TaN (space group P-6m2, no. 187), silicon at an interstitial site (Si_i)
functional: optB86b-vdW on r²SCAN geometries
remark: not checked against measurements; it pushes an atom of N off its site
solution energy (against bulk Si): 8.63 eV

K_i in amorphous Ti42C17N41, initially placed in the largest voids and relaxed, averaged over sites
functional: PBEsol on r²SCAN geometries
remark: not checked against measurements; a learned potential made the glass
solution energy (against bulk K): 0.81 eV

an extra In atom in hydrogenated amorphous silicon nitride (SiN:H) with 20% H, charge +3, Fermi level at mid-gap, mean over cells' lowest sites
functional: HSE06 on r²SCAN geometries
remark: not checked against measurements; the glass is a bond-switching model; the guest binds to a flaw of the glass in some cells
solution energy (against a free In atom): 2.43 eV

reduced-density amorphous SiO2, one Kr atom, most favorable site in one cell, center to nearest glass atom 3.35 Å before insertion, shortest contact after insertion 3.38 Å for Kr–O
functional: PBE0-D3(BJ) on r²SCAN+rVV10 geometries
remark: not checked against measurements; the glass is a bond-switching model
solution energy (from the free gas, negative if bound): -0.29 eV

extra Sb atom in porous organosilicate dielectric (SiCOH) with 2 CH3 : 3 Si, total charge -1, E_F halfway between the band edges, sample mean over cells with the metal at each cell's lowest-energy site
functional: r²SCAN
remark: not checked against measurements; the glass is a bond-switching model
solution energy (against bulk Sb): 3.64 eV
solution energy (against a free Sb atom): 1.10 eV

Ti2N (space group P42/mnm, no. 136), copper-for-nitrogen substitution (Cu_N)
functional: optB86b-vdW on r²SCAN geometries
remark: not checked against measurements
solution energy (against bulk Cu and N2): 7.28 eV

an extra Tl atom in hydrogenated amorphous silicon nitride (SiN:H) with 20% H, charge +3, Fermi level at mid-gap, mean over cells' lowest sites
functional: HSE06 on r²SCAN geometries
remark: not checked against measurements; the glass is a bond-switching model; the guest binds to a flaw of the glass in some cells
solution energy (against a free Tl atom): 2.02 eV

one excess La atom in organosilicate low-k dielectric (SiCOH) with 1/4 of bridges as CH2, total charge +1, E_F halfway between the band edges, sample mean over cells with the metal at each cell's lowest-energy site
functional: PBEsol on r²SCAN geometries
remark: not checked against measurements; the glass is a bond-switching model
solution energy (against bulk La): 0.00 eV
solution energy (against a free La atom): -4.74 eV

an extra In atom in amorphous SiOCN with 11% H, charge +3, Fermi level at mid-gap, mean over cells' lowest sites
functional: DD-PBE0 on r²SCAN geometries
remark: not checked against measurements; the glass is a bond-switching model; the glass settled further in some cells
solution energy (against a free In atom): 3.90 eV

Ni3Al (space group Pm-3m, no. 221), chlorine at an interstitial site (Cl_i), lowest-energy site, Cl referenced to gas-phase Cl2
functional: RPBE on rescaled r²SCAN geometries
remark: not checked against measurements; run without spin, though r2SCAN would give the crystal moments; the small cell strains the interstitial, raising its energy
solution energy (without zero-point energy): 4.14 eV
solution energy (with zero-point energy from r2SCAN): 4.19 eV

amorphous Ga2O3, one He atom, at one cell's lowest site, centred 2.72 Å from the nearest atom of the undisturbed glass, closest contact He to O 2.76 Å
functional: r²SCAN on r²SCAN+rVV10 geometries
remark: not checked against measurements; a learned potential made the glass
solution energy (from the free gas, negative if bound): 0.06 eV

W (space group Im-3m, no. 229), substitutional ruthenium atom (Ru_W)
functional: r²SCAN
remark: not checked against measurements
solution energy (against bulk Ru): 0.87 eV

MoSi2 (space group I4/mmm, no. 139), germanium at an interstitial site (Ge_i)
functional: RPBE on r²SCAN geometries
remark: not checked against measurements; may not be converged with the cell's size; a lower, disordered structure isn't counted; it pushes an atom of Si off its site
solution energy (against bulk Ge): 5.79 eV

ZrB2 (space group P6/mmm, no. 191), cobalt-for-zirconium substitution (Co_Zr)
functional: r²SCAN
remark: not checked against measurements; may not be converged with the cell's size
solution energy (against bulk Co and bulk Zr): 4.59 eV

NbN (space group P-6m2), interstitial Al
functional: r²SCAN
remark: not checked against measurements
solution energy (against bulk Al): 7.70 eV

TiC (space group Fm-3m, no. 225), platinum-for-carbon substitution (Pt_C)
functional: r²SCAN
remark: not checked against measurements
solution energy (against bulk Pt and diamond): 4.70 eV